Computed values

GdNi8P5 in Pmmn
functional: PBE+U
lattice constant a: 3.606 Å
lattice constant b: 10.43 Å
lattice constant c: 9.343 Å

lithium nickel oxide in P4/mmm, +0.75% equibiaxial strain in (110)
functional: DFT-PBE
lattice constant a: 2.898 Å
lattice constant c: 3.865 Å
density: 4.994 g/cm³
mean distance to the nearest neighbour: 1.933 Å
shortest distance from Li to its first shell of neighbours: 1.933 Å
longest distance from Li to its first shell of neighbours: 2.063 Å
experimental value: unstrained LiNiO2 (rhombohedral CsCl2I type, R-3m): density = 4.81 g/cm³

ordered Ge₀.₅Si₀.₅C in R3m, +0.5% equibiaxial strain in (112̄0)
functional: DFT-PBEsol
lattice constant a: 3.166 Å
lattice constant c: 15.54 Å
density: 4.623 g/cm³
mean distance to the nearest neighbour: 1.910 Å
shortest distance from Ge to its first shell of neighbours: 1.951 Å
longest distance from Ge to its first shell of neighbours: 1.997 Å

PtCu3Al8 in C222, -2% biaxial strain in the (100) plane
functional: DFT-PBEsol
lattice constant a: 4.993 Å
lattice constant b: 8.312 Å
lattice constant c: 8.421 Å
density: 5.717 g/cm³
mean distance to the nearest neighbour: 2.524 Å
shortest distance from Cu to its first shell of neighbours: 2.497 Å

diaspore-type ScHO₂
functional: DFT-PBE
lattice constant a: 10.37 Å
lattice constant b: 3.239 Å
lattice constant c: 4.816 Å
density: 3.200 g/cm³
mean distance to the nearest neighbour: 1.461 Å
experimental value: ScHO2 (orthorhombic, Cmcm): density = 3020 kg/m³, or 3.02 g/cm³

Ag2CuSn in P-6m2
functional: DFT-r2SCAN
lattice constant a: 3.049 Å
lattice constant c: 17.97 Å
density: 9.136 g/cm³
mean distance to the nearest neighbour: 2.785 Å
shortest distance from Ag to its first shell of neighbours: 2.676 Å
longest distance from Ag to its first shell of neighbours: 3.112 Å

inverse spinel MgGa2O4 in Imma
functional: DFT-PBE
lattice constant a: 5.894 Å
lattice constant b: 5.980 Å
lattice constant c: 8.347 Å
density: 5.142 g/cm³
mean distance to the nearest neighbour: 1.934 Å
shortest distance from Ga to another atom: 1.880 Å
experimental value: MgGa2O4 (spinel, Fd-3m): density = 5.317 g/cm³ (single crystal, X-ray density)

GaBN2 in P3m1, -0.8% biaxial strain in the (0001) plane
functional: DFT-r2SCAN
lattice constant a: 2.863 Å
lattice constant c: 14.41 Å
density: 5.289 g/cm³
mean distance to the nearest neighbour: 1.664 Å
shortest distance from B to its first shell of neighbours: 1.501 Å
longest distance from B to its first shell of neighbours: 1.535 Å

ordered Al₀.₇₅Ga₀.₂₅S in I422, P = 3 GPa
functional: DFT-PBEsol
lattice constant a: 7.145 Å
lattice constant c: 5.755 Å
density: 3.153 g/cm³
mean distance to the nearest neighbour: 2.410 Å
mean distance from the S site to its 2 nearest neighbours: 2.254 Å

Pb2SnSe3 in Pmmm, at 3 GPa
functional: DFT-PBEsol
lattice constant a: 3.613 Å
lattice constant b: 7.237 Å
lattice constant c: 10.87 Å
density: 9.002 g/cm³
mean distance to the nearest neighbour: 3.111 Å
shortest distance from Pb to its first shell of neighbours: 3.125 Å

GaIn₂P₂As in Imm2
functional: DFT-PBE
lattice constant a: 4.148 Å
lattice constant b: 4.165 Å
lattice constant c: 17.71 Å
density: 4.734 g/cm³
mean distance to the nearest neighbour: 2.517 Å
shortest distance from In to its first shell of neighbours: 2.568 Å

AgGdBaTe₃ in Cmcm
functional: PBE+U
lattice constant a: 4.555 Å
lattice constant b: 15.17 Å
lattice constant c: 11.58 Å

GeZrO₃ in I4/m, P = 1.5 GPa
functional: rev-vdW-DF2
lattice constant a: 12.46 Å
lattice constant c: 3.874 Å
density: 4.683 g/cm³
mean distance to the nearest neighbour: 1.930 Å
shortest distance from Zr to its first shell of neighbours: 1.945 Å
longest distance from Zr to its first shell of neighbours: 2.051 Å

titanium ditelluride, two-dimensional structure
functional: DFT (LDA)
lattice constant a: 3.626 Å
mean distance to the nearest neighbour: 2.720 Å
height between the outermost atoms: 3.474 Å

SnHfSe₄ in P3̄m1
functional: PBE+D3(BJ)
lattice constant a: 3.772 Å
lattice constant c: 12.17 Å
density: 6.789 g/cm³
mean distance to the nearest neighbour: 2.695 Å
shortest distance from Hf to its first shell of neighbours: 2.682 Å
longest distance from Hf to its first shell of neighbours: 2.682 Å

tin in P6₃/mmc
functional: DFT-r2SCAN
lattice constant a: 4.635 Å
lattice constant c: 15.20 Å
density: 5.578 g/cm³
mean distance to the nearest neighbour: 2.838 Å
experimental value: Sn (white tin (β, body-centred tetragonal), I41/amd): density = 7.3 g/cm³

Al₂Cu₂Ag₂Au₃ in P3m1, P = 1.5 GPa
functional: DFT-PBEsol
lattice constant a: 4.369 Å
lattice constant c: 8.184 Å
density: 12.12 g/cm³
mean distance to the nearest neighbour: 2.619 Å
shortest distance from Cu to its first shell of neighbours: 2.528 Å
longest distance from Cu to its first shell of neighbours: 3.165 Å

ZnCdMgSe₃ in P3m1
functional: DFT-PBEsol
lattice constant a: 4.160 Å
lattice constant c: 10.23 Å
density: 4.757 g/cm³
mean distance to the nearest neighbour: 2.514 Å

ZrGeSi in C2/c, uniaxial strain ε = -3.6% along [001]
functional: DFT-PBEsol
lattice constant a: 5.124 Å
lattice constant b: 8.779 Å
lattice constant c: 5.008 Å
density: 6.412 g/cm³
mean distance to the nearest neighbour: 2.638 Å
shortest distance from Ge to its first shell of neighbours: 2.606 Å

TiNiGe2 in Pmn21, -1.5% biaxial strain in the (001) plane
functional: DFT-r2SCAN
lattice constant a: 3.801 Å
lattice constant b: 5.832 Å
lattice constant c: 5.212 Å
density: 7.238 g/cm³
mean distance to the nearest neighbour: 2.429 Å
shortest distance from Ni to its first shell of neighbours: 2.376 Å

NbLaSe₄ in P4̄m2, P = 1.5 GPa
functional: DFT-PBEsol
lattice constant a: 4.572 Å
lattice constant c: 7.026 Å
density: 6.193 g/cm³
mean distance to the nearest neighbour: 2.738 Å
shortest distance from Se to its first shell of neighbours: 2.600 Å
longest distance from Se to its first shell of neighbours: 3.276 Å

alpha-tungsten monoboride in I4₁/amd
functional: DFT (LDA)
lattice constant a: 3.101 Å
lattice constant c: 16.78 Å
density: 16.03 g/cm³
mean distance to the nearest neighbour: 2.083 Å
shortest distance from B to its first shell of neighbours: 1.868 Å
longest distance from B to its first shell of neighbours: 1.868 Å
experimental value: a = 3.115, c = 16.92 Å (α-MoB type, tetragonal), density = 16 g/cm³ (α, tetragonal, theoretical density)

hcp thulium in P6₃/mmc, +1.5% equibiaxial strain in (0001)
functional: DFT (LDA)
lattice constant a: 3.460 Å
lattice constant c: 5.584 Å
density: 9.691 g/cm³
mean distance to the nearest neighbour: 3.433 Å
shortest distance from Tm to its first shell of neighbours: 3.433 Å
longest distance from Tm to its first shell of neighbours: 3.460 Å
experimental value: unstrained Tm (hcp, P63/mmc): a = 3.537, c = 5.564 Å (polycrystal, 293 K, X-ray diffraction), density = 9321 kg/m³ (297 K)

Fe₁₆Hf₆Si₇ in Fm3̄m
functional: DFT-PBE
lattice constant a: 11.38 Å
experimental value: a = 11.48 Å (Mg6Cu16Si7 type, X-ray powder diffraction)

In₂CdGeO₆ in P6̄m2
functional: DFT-PBE
lattice constant a: 3.527 Å
lattice constant c: 12.74 Å
density: 6.181 g/cm³
mean distance to the nearest neighbour: 2.016 Å

In4Ga2P5As in Pm, -1% biaxial strain in the (100) plane
functional: DFT-PBE
lattice constant a: 5.904 Å
lattice constant b: 4.083 Å
lattice constant c: 12.29 Å
density: 4.643 g/cm³
mean distance to the nearest neighbour: 2.473 Å
shortest distance from In to its first shell of neighbours: 2.545 Å

BiSbTe2 in P3m1, +1.2% uniaxial strain along [1-100]
functional: PBE+D3(BJ)
lattice constant a: 4.329 Å
lattice constant c: 24.64 Å
density: 7.356 g/cm³
mean distance to the nearest neighbour: 3.052 Å
shortest distance from Bi to its first shell of neighbours: 2.994 Å
longest distance from Bi to its first shell of neighbours: 3.272 Å

copper gallium sulfide in R3̄m
functional: DFT-r2SCAN
lattice constant a: 3.527 Å
lattice constant c: 17.40 Å
density: 5.248 g/cm³
mean distance to the nearest neighbour: 2.494 Å
shortest distance from Ga to its first shell of neighbours: 2.488 Å
longest distance from Ga to its first shell of neighbours: 2.488 Å
experimental value: CuGaS2 (gallite, I-42d): density = 4.36 g/cm³

FeVBaO₄ in Cm
functional: PBE+U
lattice constant a: 19.58 Å
lattice constant b: 8.559 Å
lattice constant c: 5.494 Å
β of the conventional cell: 90.10 °

Al₃GaCoGd in Pmma
functional: PBE+U
lattice constant a: 7.611 Å
lattice constant b: 4.004 Å
lattice constant c: 6.781 Å

Sn₂TiS₆ in P3̄m1, P = 3 GPa
functional: rev-vdW-DF2
lattice constant a: 3.559 Å
lattice constant c: 16.55 Å
density: 4.368 g/cm³
mean distance to the nearest neighbour: 2.519 Å
mean distance from the Ti site to its 6 nearest neighbours: 2.453 Å

VScAs₂ in R3̄m, -0.8% equibiaxial strain in (0001)
functional: DFT-PBEsol
lattice constant a: 3.691 Å
lattice constant c: 17.88 Å
density: 5.805 g/cm³
mean distance to the nearest neighbour: 2.565 Å
shortest distance from V to its first shell of neighbours: 2.529 Å
longest distance from V to its first shell of neighbours: 2.529 Å